With HSE06, we obtain for K2InAsI6 (space group R3) a formation energy of -0.88 eV per atom. With SCAN+rVV10, we obtain for C22I14 (space group C2/m) a computed smallest direct gap of 1.163 eV.